crystal	symmetry	system	theory	surface energy [J/m²]
FeIr4	I4/m	(121) surface	r2SCAN meta-GGA	2.41